DFT results

crystal, space group, case, method, result, expt.
ScInSe3 (scandium indium selenide), Cmc21, -, "strained cells' levels (r²SCAN, without spin-orbit coupling)", electron deformation potential 1.6 eV, -
Ag2CdGeTe4, I-4, -, AMSET (on HSE06's bands), photodiode electron mobility μ_n 1709.3 cm²/(V s); hole drift mobility in the photodiode 123.9 cm²/(V s), -
γ-Mg2GeO4, -, temperature: 300, HSE06, HSE06 κ_ph(300 K) along the crystallographic c axis from the Peierls–Boltzmann equation 31.18 W/(m K), -
1T-VCl2, P-3m1, -, HSE06, computed minimum direct band gap 4.33 eV, -
Ta8B11, Imm2, -, r2SCAN, bandwidth of hyperbolic dispersion 0.00 eV; chroma √(a*² + b*²) 2; L* 77; red–green coordinate a* 0.00; CIELAB b* 2; ratio of the second-largest to the largest principal plasma energy 0.90, -
β-Mg3As2, -, -, HSE06, computed minimum direct band gap 1.73 eV, "Mg3As2 (cubic, Ia-3): band gap 2.6 eV"
Ag2Ga2SeS3, C2, -, r²SCAN's bands fitted to HSE06's (with spin-orbit coupling), HSE06+SOC band gap of the bands used 2.06 eV, -
La-Y-Co compound La2YCo, Pnma, -, "r²SCAN, for the best-conducting or the mean polarisation", energy of the lowest-lying plasmon mode for the most conducting or the mean polarization 10.94 eV, -
Ni2LaGeAs, P4/nmm, -, r2SCAN, "ρ_ph(300 K) along the best-conducting direction (r2SCAN, SOC-corrected where applicable) 22.87 μΩ cm", -
Th-Co-Al compound ThCo2Al10, Cmcm, -, r2SCAN, computed bandgap 0.0 eV, -
CaTi2SnO6 (calcium titanium tin oxide), Pmn21, -, r²SCAN+rVV10, net spin moment 0.0 μ_B/atom, -
TlSr2BiO6 (thallium strontium bismuth oxide), C2/m, -, r2SCAN, mass density 7.61 g/cm³; signed distance to the hull of all other phases (positive above) 21 meV/atom; cohesive energy per atom 4.33 eV/atom, -